{"compound": "sodium tetrasilicate", "space_group": "P1̄, triclinic", "method": "r2SCAN+rVV10", "formation energy [eV/atom]": -2.83}
{"compound": "BaTi₄S₈", "space_group": "R3̄m, rhombohedral", "method": "DFT (PBEsol)", "formation energy [eV/atom]": -1.59}
{"compound": "La₃Cu₃Sb₄", "space_group": "I4̄3d, cubic", "method": "DFT (r2SCAN)", "formation energy [eV/atom]": -0.95}
{"compound": "Na₂Ni₃As₃", "space_group": "P6̄m2, hexagonal", "method": "r2SCAN+rVV10", "formation energy [eV/atom]": -0.35}
{"compound": "Li₂PdPt", "space_group": "R3̄m, rhombohedral", "method": "DFT (r2SCAN)", "formation energy [eV/atom]": -0.52}
{"compound": "Y₂MgGa₂", "space_group": "P4/mbm, tetragonal", "method": "DFT (r2SCAN)", "formation energy [eV/atom]": -0.64}
{"compound": "TmPt2Al", "space_group": "P63/mmc", "method": "DFT (r2SCAN)", "formation energy [eV/atom]": -1.31}
{"compound": "RbAsSe₂", "space_group": "P2₁/c, monoclinic", "method": "r2SCAN+rVV10", "formation energy [eV/atom]": -0.68}